(101)-oriented alpha-cristobalite SiO<sub>2</sub> with a silanol number of 4.9 OH/nm2 (all single silanols), reaction O-H* + O-Zr(NMe2)3* → (O)2Zr(NMe2)2* + HNMe2 (later ligand exchange; following O-H* + Zr(NMe2)4 → O-Zr(NMe2)3* + HNMe2; the grafted Zr is bonded to one O and one OH of the surface), 1.63 nm² cell | HSE06-D3(BJ)//r2SCAN+rVV10 with a ωB97M-V cluster correction (remark: not checked against measurements; the starting surface has a lower form) | reaction energy ΔE with the products at infinite separation -0.26 eV | ΔE<sub>r</sub> to the adsorbed state, before desorption -1.13 eV | desorption energy of the gas-phase product 0.88 eV
Al<sub>3</sub>Hf (I4/mmm, no. 139), freestanding 2.96-nm-thick (101)-oriented thin film, D022 structure, 33 atomic layers, both faces Al-terminated and cut 0.90 Å above the next Al layer, 300 K, current along [1-1-1] | PBEsol + non-self-consistent spin-orbit coupling on rescaled r2SCAN geometries (remark: not checked against measurements; partly reconstructed from the ideal cut) | ballistic conductance per unit width G/W 14.8 G₀/nm | conductance per unit cross-section in the ballistic limit 0.389 ×10¹⁵ S/m² | bulk-normalized ballistic conductance per area 0.811 | conductivity relative to bulk at the same constant relaxation time 0.671
α-Al<sub>2</sub>O<sub>3</sub>(0001) bearing 15.3 bridging OH per nm² (hydroxylated), reaction O-H* + YCp3 → O-Y(C5H5)2* + CpH (first ligand exchange), 1.37 nm² cell | rev-vdW-DF2//r2SCAN+rVV10 (remark: not checked against measurements) | energy of reaction ΔE<sub>r</sub> (reactants and products both separated) -0.42 eV | reaction energy ΔE at the best site sampled, with reactants and products at infinite separation -0.74 eV | reaction energy from isolated reactants to adsorbed products (before desorption) -1.01 eV | desorption energy of the gas-phase product 0.59 eV
amorphous 4:1:1 indium-gallium-zinc oxide, In atom (bonded to 6 O; 3.92 Å from the defect) at an O vacancy holding one H (charge +1; as H on metal; the missing O was bonded to 2 In, 1 Ga and 1 Zn; nearest metals Ga at 1.9 Å, In at 2.3 Å, Zn at 2.5 Å, In at 2.7 Å and In at 3.9 Å) | DFT (r2SCAN) (remark: not checked against measurements; a learned potential made the glass; without the cell's charged background, about 0.2 eV higher per unit of positive charge; with the core hole its sign may differ) | In 1s XPS binding energy shift (initial-state approximation) referenced to the mean of all In sites in the defect-free film 0.15 eV | initial-state ΔBE(In 1s) vs. the same atom without the defect 0.09 eV
H interstitial near the HfO<sub>2</sub>/GaN(0001) interface, 5.1 Å into the GaN from interface 2, the N face, (000-1), of GaN against HfO2, bonded to 1 N at charge +1, bonded to 3 Ga at charge -1 | HISS (remark: one site in one model; the same calculation in HSE06 missed its lab check) | effective U for charge state 0 -2.65 eV
WSi<sub>2</sub> (I4/mmm, no. 139), Ir diffusion by exchange with a vacancy, on W's site, paired with a vacancy of W, rich limits set by the pure elements or spontaneous vacancies, ignoring other compounds | PBEsol on r2SCAN geometries (remark: the same calculation in r2SCAN missed its lab check; may not be converged with the cell's size; an upper bound; diffusion in real samples may be far faster) | activation energy of diffusion with equilibrium vacancies, W-rich 9.48 eV | activation energy of diffusion with equilibrium vacancies, Si-rich 8.14 eV
bare Ir(111), N atom (bonded to C and W) of intact adsorbed W(NtBu)2(NMe2)2, coverage 0.63 per nm² | r2SCAN on r2SCAN+rVV10 geometries (remark: a charge-transfer final state, so the main line may lie higher) | net Bader charge of the core-ionized nitrogen atom, core-hole charge included -1.13 e | gain in QTAIM electron population of the adsorbate due to the core hole (exaggerates the charge transfer) 0.81
amorphous indium zinc oxide (2:1 In:Zn) with one O replaced by F, at an O site originally bonded to In at 2.09 Å, In at 2.22 Å, In at 2.25 Å, Zn at 2.47 Å | DFT (r2SCAN) (remark: a learned potential made the glass; not checked against measurements; one site in one model; includes a lasting rearrangement of the glass) | Fermi level, counted upwards from the conduction band minimum, at which the ion takes two electrons and parts into a neutral O vacancy and a distant ion (charge +1) 0.83 eV